| crystal | system | method | remark | result |
|---|---|---|---|---|
| amorphous SiO2 surface at a coverage of 4.1 OH per nm² | Hf atom (in Cl3Hf; bonded to 3 Cl, and to 2 O of the surface) of the adsorbed product of the step O-H* + HfCl4 → O-HfCl3* + HCl, adsorption density 0.69 nm⁻² | PBEsol ΔSCF on r2SCAN+rVV10 geometries | its lab check passed, but had no case like this; one small patch, and a learned potential made the glass; the surface is metastable, as it has a lower form; its calibration, in a metal, may not carry over; the product may have lower forms; less sure for a transition metal in a compound | Hf 4f7/2 BE (vs. E_vac of the adsorbate-free surface, one-point calibration to experiment) 22.79 eV |
| Ru(0001)-(2×2) with 0.25 ML of O in hcp sites | C atom (in CO; bonded to O, and to Ru of the surface) of reacted Cr(CO)6 (split into C5CrO5 (on Ru) and CO (on Ru)), adsorption density 0.99 nm⁻² | r2SCAN ΔSCF on r2SCAN+rVV10 geometries | its lab check passed, but had no case like this; other products may be lower | Fermi-referenced C 1s XPS binding energy calibrated to a single measured peak 285.60 eV |
| wurtzite Al0.67Sc0.33N(0001) thin-film capacitor with its top and bottom Pt(111) electrodes shorted together | 16 cation planes thick, ordered alloy with zigzag chains of the rarer cation, fcc Pt strained to fit the film, abrupt single-domain model, at the interface that the polarization points toward | r2SCAN+rVV10 | not checked against measurements | d_int (last cation plane of the film to first plane of the electrode) 2.41 Å; buckling of the first electrode layer 0.07 Å; net Bader charge on the half of the electrode adjacent to the interface -5.27 e/nm²; average net Bader charge of the outermost N in the film -2.18 e; height of the film's outermost N atom relative to its last cation plane -0.46 Å |
| underdense amorphous InGaZnO4 of density 5.53 g/cm³ | O atom (bonded to 2 In and 1 Ga; to 2 In and 2 Ga without the defect; 2.48 Å from the defect) at an O vacancy (charge +2; the missing O was bonded to 2 In and 1 Zn; nearest metals In at 2.2 Å, In at 2.4 Å, Zn at 2.6 Å, Zn at 3.7 Å and Zn at 3.7 Å) | LAK on r2SCAN geometries | such values missed their lab check; a learned potential made the glass | NQCC C_Q for ¹⁷O -4.64 MHz |